DFT results

Calculations on Mo₂Co (space group Fm-3m) (at 3 GPa) with AM05 yield a density of states within about 0.2 eV of the Fermi level of 1.253 states/eV per atom.